{"formula": "Ta3FeRh2", "sg": "P4/mmm", "case": "on the lattice of Hf3FeRh2", "xc": "r²SCAN", "⟨d_NN⟩ [Å]": 2.760, "⟨d⟩ from the Ta site to its 14 NNs [Å]": 2.980}
{"formula": "orthorhombic B6NP5", "sg": "No. 25", "xc": "GFN1-xTB (tight binding)", "K_0 [GPa]": 183}
{"formula": "rhombohedral SrMgAgZn", "sg": "No. 160", "xc": "BEEF-vdW", "density of states within about 0.2 eV of the Fermi energy [states/eV per atom]": 0.617, "avg. Fermi velocity v_F [10⁵ m/s]": 6.182}
{"formula": "tetragonal Cs2TeBr4I2", "sg": "No. 139", "xc": "LDA", "electron band mass [m_0]": 0.27}